O vacancy with added OH near the interface of nitrided SiO2 on the polar faces of 4H-SiC, 0.9 Å into the amorphous SiO2 from interface 1, the Si face, (0001), of 4H-SiC against nitrided SiO2 by HSE06 (remark: one site in one model; a lower structure may be missing; this method missed its lab check) -> thermodynamic transition level ε(+1/-1) relative to the 4H-SiC valence band maximum 3.05 eV
interstitial C near the interface of Al2O3 on 4H-SiC(0001), 1.0 Å into the amorphous Al2O3 from interface 1, the Si face, (0001), of 4H-SiC against Al2O3, bonded to 1 O + 1 Si at charge +2, bonded to 1 Al + 1 H + 1 O + 1 Si at charge -2 by HSE06 (remark: one site in one model; includes a wider rearrangement of the stack; this method missed its lab check) -> thermodynamic transition level ε(+2/+1) relative to the 4H-SiC valence band maximum 1.10 eV, depth of the +2/+1 charge transition level below the conduction band edge of 4H-SiC 2.04 eV, Et − Ev (+2/+1), a-Al2O3 2.81 eV, trap depth below the conduction band of amorphous Al2O3, +2/+1 transition 2.63 eV, thermodynamic transition level ε(+1/0) relative to the 4H-SiC valence band maximum 1.58 eV, depth of the +1/0 charge transition level below the conduction band edge of 4H-SiC 1.56 eV